Calculated properties

With PET-MAD-S 1.6 (machine-learned potential), we obtain for neutral silicon on the tellurium site in Sc$_{5}$Si$_{2}$Te in Fmmm, no. 69 (vs. pure elements, 32 atoms/cell) a formation energy of 1.06 eV. Calculations on neutral gallium on the boron site (site 1 of 3) in GaBP$_{2}$ in Pm, no. 6 (vs. pure elements, 24 atoms/cell) with PBEsol+D3(BJ) (remark: doubtful: it includes the strain energy of another functional's geometry) yield a formation energy of -0.67 eV. With PBEsol, we obtain for a neutral vacancy on the nickel sublattice in CoNiCu$_{2}$ in R3m, no. 160 (vs. pure elements, 36 atoms/cell) a formation energy of 1.81 eV. With HSE06, we obtain for a neutral vacancy on the aluminum sublattice in MnIrCoAl in F$\bar{4}$3m, no. 216 (vs. pure elements, 32 atoms/cell) (remark: doubtful: it includes the strain energy of another functional's geometry) a formation energy of 4.74 eV. With WC, we obtain for neutral iron on the platinum site (next to 11 Fe and 1 Mn) in MnFe$_{8}$Pt$_{2}$Pd in Pm, no. 6 (vs. pure elements, 24 atoms/cell) (remark: not the ground state; doubtful: it includes the strain energy of another functional's geometry) a formation energy of 0.84 eV. Calculations on a neutral vacancy on the oxygen sublattice (site 2 of 3) in V$_{2}$O$_{5}$ in Fdd2, no. 43 (supercell of 28 atoms, under oxygen-rich conditions) with HSE06 (remark: doubtful: the cell isn't fully relaxed) yield a formation energy of 4.96 eV. Calculations on neutral germanium on the rhodium site in BaPdRhGe$_{2}$ in I$\bar{4}$m2, no. 119 (vs. pure elements, 25 atoms/cell) with PET-OMAD-S (machine-learned potential) (remark: doubtful: it relaxed to a cell whose proportions differ from the given one's by over 8%) yield a formation energy of 0.84 eV. Calculations on a neutral vacancy on the rhodium sublattice (site 3 of 3) in Mo$_{2}$IrRh$_{5}$ in Amm2, no. 38 (vs. pure elements, 32 atoms/cell) with SOGGA (remark: doubtful: it includes the strain energy of another functional's geometry) yield a formation energy of 3.04 eV. Calculations on a neutral Ti-on-Zr antisite (site 1 of 2) in a sheet of Zr2TiPdTe8 (36-atom cell, from the pure elements) with r2SCAN yield a formation energy of 0.78 eV. Calculations on a neutral Ir vacancy in IrGe2 in C2/m (36-atom cell, Ge-rich) with PET-MAD-S 1.6 (machine-learned potential) yield a formation energy of 1.21 eV. With r2SCAN+SOC, we obtain for neutral boron in an interstitial position in Sc$_{5}$Ir$_{6}$Sn in C2/m, no. 12 (vs. pure elements, 24 atoms/cell) (remark: doubtful: it includes the strain energy of another functional's geometry) a formation energy of 1.93 eV. With MS1, we obtain for neutral sodium on the mercury site in CsNaHgTe$_{2}$ in I$\bar{4}$m2, no. 119 (vs. pure elements, 45 atoms/cell) (remark: doubtful: it includes the strain energy of another functional's geometry) a formation energy of -0.30 eV.